First-principles data

Crystal  Symmetry  Method  Density of states N(E) averaged over approximately EF ± 0.4 eV [states/eV per atom]
Bi₃La₄Mg₄SbO₂  Amm2, #38  DFT-LDA  0.483